DFT results

crystal	case	functional	remark	result
α-cristobalite SiO2(101) with 4.9 single silanols per nm²	C atom (in C4H10GaO3; bonded to 2 H, C and Ga; one of 2 alike) of the adsorbed product of the step O-GaEt2* + O3 → O-GaEt(CH2CH2-OOOH)* (earlier: GaEt3 binds at O-H and loses Et as C2H6), coverage 0.61 per nm²	HSE06 ΔSCF on r2SCAN+rVV10 geometries	not checked against measurements; the product may have lower forms	ΔBE(C 1s) relative to C bonded to 2 H, C and Ga in gaseous GaEt3 -0.08 eV
4H-carborundum	antisite C on the Si sublattice adjacent to a substitutional Ge impurity at the Si site (C_Si–Ge_Si), 4H polytype, charge 0, on the Si site with 4 C at 1.89 to 1.90 Å and the Si site with 4 C at 1.88 to 1.89 Å, atom: C with 4 C at 1.65 to 1.68 Å, part of the defect	HSE06 ΔSCF on r2SCAN geometries	such values missed their lab check	C 1s core-level shift with respect to the site-averaged pristine bulk value 3.47 eV